Simulation summary

Calculations on tetragonal ZrNbCB in #123 with r2SCAN yield a volume per atom of 12.7 Å³/atom.